First-principles data

Q: What does PBEsol give for a single Zn adatom on a free monolayer of MoS2, with one top S in 16 missing (unreacted with the surface) (remark: the same calculation in r2SCAN+rVV10 missed its lab check)?
A: The adatom binding energy E<sub>b</sub>, free-atom reference (positive = bound) is 0.97 eV.